DFT results

We ran DFT (r2SCAN) on SrCa3Hf4O12 [R3] and found that its E$_{form}$ is -3.63 eV/atom. When the (40-41) face of Hf$_5$Mg$_3$O$_{13}$ [R-3] is calculated with DFT (r2SCAN), the γ$_{surf}$ is 1.01 J/m². We ran DFT (r2SCAN) on GaSc$_2$Te [Cmcm] and found that its volumetric mass density is 5.28 g/cm³, its decomposition energy (negative if stable) is 3 meV per atom, its cohesion energy is 4.31 eV/atom and its DOS(E$_F$) is 0.69 per eV per atom. We ran r²SCAN+rVV10 on the (011) face of K$_2$Ge$_2$SiO$_7$ [P2$_1$] and found that its γ$_{surf}$ is 0.81 J/m². We ran DFT (r2SCAN) on Sr$_3$B$_2$N$_4$ [I4/mmm] and found that its E$_{form}$ is -1.14 eV/atom. We ran DFT (r2SCAN) on Re$_2$Mg$_5$N$_8$ [Pm] and found that its volumetric mass density is 4.88 g/cm³ and its cohesion energy is 4.89 eV/atom. We ran DFT (r2SCAN) on Nb$_2$ZrN$_4$ [P6$_3$/mmc] and found that its G is 175 GPa and its Young's modulus of elasticity is 438 GPa. We ran DFT (r2SCAN) on Al$_5$C$_3$N [P6$_3$/mmc] and found that its volumetric mass density is 3.09 g/cm³, its decomposition energy (negative if stable) is 46 meV per atom and its cohesion energy is 5.56 eV/atom. Measurements on Al5C3N (P63mc) find a density of 3.039 g/cm³ (X-ray density, X-ray diffraction). When AlAuPt$_2$ [I4/mcm] is calculated with DFT (r2SCAN), the volumetric mass density is 16.59 g/cm³, the cohesion energy is 5.18 eV/atom and the DOS(E$_F$) is 0.126 per eV per atom. When TiZr$_2$Cr$_2$O$_{12}$ [P-1] is calculated with DFT (r2SCAN), the E$_{form}$ is -2.65 eV/atom. We ran DFT (r2SCAN) on Ce8ON7 [Fm-3m] (no spin) and found that its volumetric mass density is 8.07 g/cm³, its cohesion energy is 6.13 eV/atom and its DOS(E$_F$) is 1.073 per eV per atom. When Hf5Ru8In5 [I4/m] is calculated with DFT (r2SCAN), the E$_{form}$ is -0.45 eV/atom.